KCNTe (Pbcm, no. 57) by PBEsol => softest optical mode frequency at q = 0 (negative if unstable) 33.81 cm⁻¹, average high-frequency dielectric constant 3.816, polarization-averaged long-wavelength refractive index 1.954